Calculated properties

Formula  Space group  Case  Theory  Remark  Result
Hg3S2Te  Cc, No. 9  P1 order  Stillinger-Weber (force field)  -  transverse wave speed c_T in a polycrystalline solid 1.546 km/s; Debye temperature from elastic constants 171.1 K
CsTaCl6  F-43m, No. 216  -  RS-DDH  -  calculated minimum direct band gap 6.007 eV
LuAgSi  P-62m, No. 189  +3.38% shear strain between [1-100] and [11-20]  r2SCAN meta-GGA  -  average distance from each atom to its closest neighbor 2.708 angstrom; shortest Ag–X distance (X in the first shell) 2.596 angstrom; longest Ag bond length in the first coordination shell 3.293 angstrom
La2FeNiO6  R-3  -  r2SCAN meta-GGA  doubtful  near-Fermi-level density of states (DOS, window half-width ≈ 0.2 eV) 0.472 states/eV per atom; spin polarization near E_F -99.89 %; highest spin magnetic moment among all atomic sites 2.102 Bohr magnetons
Ce2O2S  P-3m1, No. 164  +2% biaxial strain in the (0001) plane  GGA-PBEsol  doubtful: the smearing may have much effect on the result  net magnetic moment μ 0.4 Bohr magnetons per atom
GaBr2  Cm, No. 8  -  rev-vdW-DF2  -  V/N 33 Å^3/atom
Hg3STe2  Imm2, No. 44  -  r2SCAN meta-GGA  -  isotropic shear modulus μ (Hill approximation) 14.04 GPa; Young's modulus (Voigt–Reuss–Hill average) 38.11 GPa; ν (Hill average) 0.357; polycrystalline longitudinal sound velocity 2.876 km/s; transverse wave speed c_T in a polycrystalline solid 1.355 km/s; Debye temperature from elastic constants 142.8 K
Ba2BiTaO6  C2/m, No. 12  +1.5% uniaxial strain along [001]  GGA-PBEsol  -  median energy of optical excitations 6.250 eV; elastic strain energy 1.717 meV/atom; uniaxial stress (tension positive) 2.495 GPa